DFT results

Crystal & System & Method & Remark & Adsorption energy before reaction (negative if bound) [eV] & ΔE$_{rxn}$ (separated reactants → separated products) [eV] & Final-state energy before desorption, relative to the separated reactants [eV] & ΔE$_{des}$ of the gaseous product [eV] \\
\hline
Si(100)-(2×1) passivated with one H per dimer atom (two per dimer) & etch step (*Si)Si(OH)3 + HF(g) → *SiH + SiF(OH)3(g) (HF breaking the last Si-Si back bond; once the site has reacted with 2 H2O), 1.18 nm² supercell & rev-vdW-DF2//r2SCAN+rVV10 & not checked against measurements & -0.45 & -1.41 & -1.79 & 0.38 \\